{"formula": "Ta₂Co₂Rh", "sg": "P4/mbm", "xc": "r2SCAN", "mean spins with what they induce (Co) [μB]": 0.35}
{"formula": "Y12Ni6Bi", "sg": "Im-3", "xc": "r2SCAN", "mean spins with what they induce (Ni) [μB]": 0.22}
{"formula": "Cu₅Cr₂O₂(PO₄)₄", "sg": "C2/m", "xc": "r2SCAN+U", "mean spins with what they induce (Cr) [μB]": 3}
{"formula": "CsCa₂Cr₂H₁₁", "sg": "I4/mmm", "xc": "r2SCAN", "mean spins with what they induce (Cr) [μB]": 3}
{"formula": "Ni(IO₃)₂", "sg": "P2₁", "xc": "r2SCAN", "mean spins with what they induce (Ni) [μB]": 2}
{"formula": "SrTcF₆", "sg": "R3̄m", "xc": "r2SCAN", "mean spins with what they induce (Tc) [μB]": 3}
{"formula": "CuGeTeO6", "sg": "C2/c", "xc": "r2SCAN+U", "mean spins with what they induce (Cu) [μB]": 1}
{"formula": "NbVIr₂", "sg": "P4/mmm", "xc": "r2SCAN", "mean spins with what they induce (V) [μB]": 1.55}
{"formula": "Ca2ZrMoO6", "sg": "P-1", "xc": "r2SCAN+U", "mean spins with what they induce (Mo) [μB]": 2}
{"formula": "BaCoSbO₅", "sg": "C2/c", "xc": "r2SCAN+U", "mean spins with what they induce (Co) [μB]": 4}
{"formula": "Cs₂CaMnI₆", "sg": "P3̄m1", "xc": "r2SCAN+U+rVV10", "mean spins with what they induce (Mn) [μB]": 5}
{"formula": "Na3Fe2SbO6", "sg": "C2/m", "xc": "r2SCAN+U", "mean spins with what they induce (Fe) [μB]": 4}